{"formula": "TiMoS3Te", "sg": "P3m1", "xc": "r2SCAN+rVV10", "magnetic moment per atom [μB per atom]": 0.1}